DFT results

Compound, Theory, Remark, EF − Ev at the interface [eV]
crystalline MgMo gate electrode on amorphous Al₂O₃, r2SCAN with HSE06 band edges, a learned potential made the glass; doubtful, 4.732